Calculations on the reaction Ru(acac)2(CO)2* → Ru(CH3C(O)CC(CH3)O)(acac)(CO)2* + H* on Al-terminated RuAl(100) (acac: acetylacetonate) with harmonic transition-state theory on rev-vdW-DF2 (remark: this method missed its lab check on barriers; the barrier may be far too high, as the path may not begin at the reactant's lowest pose) yield a log10(kf/s⁻¹) at 200 °C of -0.2, a log10(kf/s⁻¹) at 300 °C of 1.9 and a log10(kf/s⁻¹) at 400 °C of 3.4.
With r²SCAN with a full core hole, we obtain for an O atom (neighbours Ga at 1.95 Å (which has 4 O), Ga at 1.95 Å (4 O), In at 2.25 Å (5 O), Zn at 2.32 Å (4 O); 1.58 Å from the defect) at an O vacancy (charge +2; the missing O was bonded to 1 In, 1 Ga and 1 Zn; nearest metals Ga at 1.9 Å, Zn at 2.1 Å, In at 3.0 Å, In at 3.1 Å and In at 3.4 Å) in amorphous In-Ga-Zn oxide (In:Ga:Zn = 1:2:1) (remark: such values missed their lab check; a learned potential made the glass; the structure isn't a minimum in HSE06; includes a lasting rearrangement of the glass) a chemical shift of the O K absorption edge onset vs. the same atom with the defect absent of 0.32 eV and an O K-edge NEXAFS centroid shift referenced to the same atom without the defect of -0.42 eV.
Calculations on gaseous AlEtCl2 (name: dichloro(ethyl)aluminium) with G0W0@ωB97X-D3(BJ)//ωB97X-D3(BJ) (remark: not checked against measurements) yield an EB of occupied level 8 (numbered from the HOMO, degenerate levels grouped) of 14.7 eV, an EB of occupied level 9 (numbered from the HOMO, degenerate levels grouped) of 15.5 eV, an EB of occupied level 10 (numbered from the HOMO, degenerate levels grouped) of 15.7 eV, an EB of occupied level 11 (numbered from the HOMO, degenerate levels grouped) of 20.6 eV, an EB of occupied level 12 (numbered from the HOMO, degenerate levels grouped) of 24.3 eV and an EB of occupied level 13 (numbered from the HOMO, degenerate levels grouped) of 25.0 eV.
With r²SCAN, we obtain for near-interfacial V_O in an amorphous Hf0.5Zr0.5O2/SiO2 bilayer, both layers amorphous (1.2 Å into the amorphous Hf0.5Zr0.5O2 from interface 1, total charge +2, reaction: H in the O vacancy + H on a nearby anion → the vacancy + H2) (remark: one path at one site in one model; may include a change elsewhere in the stack; not checked against measurements) a forward energy barrier of 1.14 eV, an activation energy for the reverse reaction, Ea,r of 0.99 eV and a reaction energy, ΔE of 0.16 eV.
Calculations on thermal ALD of Ir on Ir(111) from Ir(CH2CHCH2)(CO)3, then N2H4 (doses: 10 Pa for 2 s then 100 Pa for 10 s, with 5 s purges) with a mean-field microkinetic model on r²SCAN+rVV10//rev-vdW-DF2 (worse than guessing on published processes) (remark: this model missed its lab check; the model has no sink for the precursor's carbon, so any that stays limits growth; no growth of Ir, with solid C favoured; that may be false, as this functional puts deposition too far uphill) yield a net Ir gain per ALD cycle at a substrate temperature of 100 °C of 0.094 atoms/nm².
With DD-PBE0, we obtain for a substitutional fluorine impurity (F_O) in low-density (5.24 g cm⁻³) amorphous InGaZnO4 (remark: a learned potential made the glass; not checked against measurements) a standard deviation over sites of the Fermi level, counted upwards from the conduction band minimum, at which the ion takes two electrons and parts into a neutral O vacancy and a distant ion (charge +1) of 0.20 eV.
With HSE, we obtain for the Li_Ga-Mn_Ga complex in hexagonal GaN (charge 0, spin 1, about Cs symmetry, nucleus: Ga with 4 N at 1.87 to 2.04 Å, 3.21 Å from the atom with the most spin, mean of 2 alike) a CQ(⁶⁹Ga) of -28.9 MHz, an asymmetry of the EFG tensor of 0.88, a spin-up minus spin-down electron count in the atom's Voronoi cell of 0.007 electrons, an integrated s spin density inside the atomic PAW sphere of 0.003 electrons and an atomic p spin population ρp (PAW sphere) of 0.006 electrons.
With PBEsol on HSE06 geometries, we obtain for Ga on Al's site next to Hf on Al's site in θ-Al2O3 (C2/m) (charge 0, spin 1/2, on the Al site with 4 O at a mean 1.77 Å and the Al site with 6 O at a mean 1.93 Å, about C1 symmetry, nucleus: Al with 6 O at 1.83 to 2.00 Å, 3.06 Å from the atom with the most spin) (remark: this charge is never the stable one) a ²⁷Al CQ of -3.70 MHz and a spin-up minus spin-down electron count in the atom's Voronoi cell of 0.009 electrons.